First-principles data

ZnCdSe₂ (#31) / r2SCAN+rVV10 and r2SCAN / largest longitudinal e: 0.27 C/m² / largest longitudinal d: 4.6 pC/N / largest shear d: 7.1 pC/N / size of hydrostatic d: 0.0 pC/N / largest longitudinal g: 51.6 mV m/N / largest thickness coupling k2: 0.8 %
GeTeSe (#1) / r2SCAN+rVV10 and r2SCAN / largest longitudinal e: 0.23 C/m² / largest thickness coupling k2: 0.9 % / largest clamped film e31f: 0.48 C/m² / largest harvesting figure: 1.6 GPa
FeCrTeO6 (P42nm) / r2SCAN+U and HSE06 / largest longitudinal e: 0.27 C/m² / largest longitudinal d: 1.2 pC/N / largest shear d: 2.1 pC/N / size of hydrostatic d: 0.6 pC/N / largest longitudinal g: 11.2 mV m/N / largest thickness coupling k2: 0.1 %
MoTeSe (#160) / r2SCAN+rVV10 and r2SCAN / largest longitudinal e: 0.62 C/m² / largest longitudinal d: 10.8 pC/N / largest shear d: 11.7 pC/N / size of hydrostatic d: 9.6 pC/N / largest longitudinal g: 142 mV m/N / largest thickness coupling k2: 6.1 %